According to DFT-HSE06, a neutral H$_{i}$ center in rhombohedral Sr$_4$HfO$_6$ (No. 167) (simulation box of 44 atoms) (remark: doubtful) has a net spin moment of the cell of 1 μB.
At the DFT-r2SCAN level, orthorhombic Ta$_2$MoIr$_3$ (No. 26) shows an energy of formation of -0.56 eV/atom.
According to SG4, Hg substituting for In (11-fold site) in ScAuIn5 (P4/mmm) (1 in 20) (remark: doubtful: it includes the strain energy of another functional's geometry) has a substitution energy of -0.22 eV.
At the SevenNet-l3i5 (machine-learned potential) level, rhombohedral Ga$_4$Al$_2$N$_3$AsP$_2$ (No. 146) shows an energy of formation of -0.34 eV/atom.